compound & system & method & remark & result \\
\hline
c-BN & boron-site germanium (Ge_B), charge +1 & PBEsol (partly with r²SCAN force constants) + T-matrix & not checked against measurements; the defect's scattering is probably a little low; a weak resonance can come from the cell's size; from a small supercell, whose images affect the defect strongly & resonant phonon-scattering frequency 7.4 THz \\
isolated neutral C–Te diatomic system & lowest electronic state found, relative to the separate atoms & scalar-relativistic CCSD(T) & not checked against measurements & interaction energy (0.15 Å apart) 10234.4 eV; interaction energy (0.2 Å apart) 5969.5 eV; interaction energy (0.25 Å apart) 3714.9 eV; interaction energy (0.3 Å apart) 2442.7 eV; interaction energy (0.35 Å apart) 1694.6 eV; interaction energy (0.4 Å apart) 1227.9 eV \\
gas-phase dissociative ionization e⁻ + CF3CH=CHF → CF3 + CHF=CH⁺ (rearranged) + 2 e⁻ & parent molecule: (E)-1,3,3,3-tetrafluoropropene & CCSD(T)//ωB97X-D3(BJ) & - & thermochemical threshold energy at 0 K 13.49 eV \\
one Mo atom on freestanding single-layer h-BN with an isolated B monovacancy & where it lands, in a periodic sheet of 71 atoms & r²SCAN+rVV10 & - & highest filled level relative to the vacuum (on the atom's side) -4.37 eV; lowest empty level relative to the vacuum (on the atom's side) -1.96 eV \\